{"formula": "cubic Be2O7N2", "sg": "Pa-3, no. 205", "xc": "HSE06", "ΔEf [eV per atom]": -0.95}
{"formula": "CuGaGeP3", "sg": "Pmna", "xc": "r2SCAN+rVV10", "ΔEf [eV per atom]": -0.21}
{"formula": "Au6AlSi", "sg": "P-1", "xc": "r2SCAN", "ΔEf [eV per atom]": -0.14}
{"formula": "monoclinic Ta2SiO7", "sg": "C2, no. 5", "xc": "r2SCAN+rVV10", "ΔEf [eV per atom]": -3.09}